Computed values

With vdW-DF, we obtain for Pb2LaNbO6 in I4/m a mean electron mass of 0.35 m_e.
With DFT-PBEsol, we obtain for Al3P2As in I-4m2 (remark: doubtful) a mean electron mass of 0.31 m_e.
Calculations on Rb2CaI3Cl in Immm with DFT-r2SCAN yield a mean electron mass of 0.36 m_e.
With DFT-r2SCAN, we obtain for Sr2MnSnO6 in I4/m (remark: doubtful) a mean electron mass of 0.69 m_e.